Simulation summary

Compound	Symmetry	Functional	Result
C10H22O2	P21/c, No. 14	r2SCAN+rVV10	electron DOS mass m_de 4.4 m_0; electron effective density of states (Nc) at 300 K 2.3e+20 cm⁻³; energy separation to the next conduction band 0.00 eV; effective mass of a hole (m*_h) 8.7 m_0; DOS effective mass m*_DOS (holes) 7.0 m_0; valence-band effective DOS at 300 K 4.7e+20 cm⁻³
MgCdSeS	R3m, No. 160	r2SCAN+rVV10	electron DOS mass m_de 0.18 m_0; electron effective density of states (Nc) at 300 K 1.9e+18 cm⁻³; energy separation to the next conduction band 1.91 eV; effective mass of a hole (m*_h) 0.85 m_0; DOS effective mass m*_DOS (holes) 2.2 m_0; valence-band effective DOS at 300 K 8e+19 cm⁻³
sodium indium chromium fluoride Na2InCrF8	Cmmm, No. 65	r2SCAN+U	electron DOS mass m_de 7.2 m_0; electron effective density of states (Nc) at 300 K 4.9e+20 cm⁻³; energy of the next same-spin conduction band above the lowest conduction band 0.53 eV; opposite-spin CB edge relative to the overall CB minimum 0.18 eV; DOS effective mass m*_DOS (holes) 16 m_0; valence-band effective DOS at 300 K 1.7e+21 cm⁻³
potassium lithium aluminum oxide KLi4AlO4	P21/c, No. 14	r²SCAN	electron DOS mass m_de 0.56 m_0; electron effective density of states (Nc) at 300 K 1e+19 cm⁻³; energy separation to the next conduction band 0.48 eV; effective mass of a hole (m*_h) 6.6 m_0; DOS effective mass m*_DOS (holes) 6.2 m_0; valence-band effective DOS at 300 K 3.9e+20 cm⁻³
barium yttrium molybdenum oxide Ba3Y2MoO9	P-3m1, No. 164	r²SCAN	electron DOS mass m_de 4.7 m_0; electron effective density of states (Nc) at 300 K 2.5e+20 cm⁻³; energy separation to the next conduction band 0.07 eV; effective mass of a hole (m*_h) 2.1 m_0; DOS effective mass m*_DOS (holes) 2.4 m_0; valence-band effective DOS at 300 K 9.5e+19 cm⁻³
barium calcium hydride Ba4CaH10	R-3m, No. 166	r²SCAN	electron DOS mass m_de 1.2 m_0; electron effective density of states (Nc) at 300 K 3.5e+19 cm⁻³; energy separation to the next conduction band 0.28 eV; effective mass of a hole (m*_h) 0.75 m_0; DOS effective mass m*_DOS (holes) 0.70 m_0; valence-band effective DOS at 300 K 1.5e+19 cm⁻³
KCuUS4	P-1	r²SCAN	electron DOS mass m_de 8.1 m_0; electron effective density of states (Nc) at 300 K 5.7e+20 cm⁻³; energy of the next same-spin conduction band above the lowest conduction band 0.02 eV; opposite-spin CB edge relative to the overall CB minimum 0.01 eV; effective mass of a hole (m*_h) 7.8 m_0; DOS effective mass m*_DOS (holes) 7.6 m_0
HgVCl2	P-3m1	r2SCAN+U+rVV10	electron DOS mass m_de 0.92 m_0; electron effective density of states (Nc) at 300 K 2.2e+19 cm⁻³; energy of the next same-spin conduction band above the lowest conduction band 0.00 eV; effective mass of a hole (m*_h) 0.70 m_0; DOS effective mass m*_DOS (holes) 1.8 m_0; valence-band effective DOS at 300 K 6.1e+19 cm⁻³
strontium tin selenide SrSnSe2	R-3m, No. 166	r2SCAN+rVV10	electron DOS mass m_de 0.28 m_0; electron effective density of states (Nc) at 300 K 3.8e+18 cm⁻³; energy separation to the next conduction band 1.09 eV; effective mass of a hole (m*_h) 0.39 m_0; DOS effective mass m*_DOS (holes) 0.36 m_0; valence-band effective DOS at 300 K 5.4e+18 cm⁻³
MoP4O12	C2/c, No. 15	r2SCAN+U	electron DOS mass m_de 19 m_0; electron effective density of states (Nc) at 300 K 2.2e+21 cm⁻³; energy of the next same-spin conduction band above the lowest conduction band 1.15 eV; DOS effective mass m*_DOS (holes) 20 m_0; valence-band effective DOS at 300 K 2.3e+21 cm⁻³; spacing between the uppermost valence band and the next one of like spin 0.13 eV
C13H15ClN4O3	P1, No. 1	r2SCAN+rVV10	electron DOS mass m_de 8.2 m_0; electron effective density of states (Nc) at 300 K 5.9e+20 cm⁻³; energy separation to the next conduction band 0.16 eV; effective mass of a hole (m*_h) 37 m_0; DOS effective mass m*_DOS (holes) 12 m_0; valence-band effective DOS at 300 K 1e+21 cm⁻³
K3YAs2O6	P-3m1	r²SCAN	electron DOS mass m_de 1.9 m_0; electron effective density of states (Nc) at 300 K 6.8e+19 cm⁻³; energy separation to the next conduction band 0.62 eV; effective mass of a hole (m*_h) 1.5 m_0; DOS effective mass m*_DOS (holes) 1.5 m_0; valence-band effective DOS at 300 K 4.5e+19 cm⁻³